DFT results

PET-OMat-S (machine-learned potential) predicts that Sr<sub>2</sub>LaFeO<sub>6</sub> (space group R-3) has an elastic stiffness constant C<sub>11</sub> of 154.6 GPa, an elastic stiffness constant C<sub>12</sub> of 101.6 GPa, an elastic stiffness constant C<sub>13</sub> of 66.79 GPa, an elastic stiffness constant C<sub>33</sub> of 165.8 GPa and an elastic stiffness constant C<sub>44</sub> of 8.57 GPa.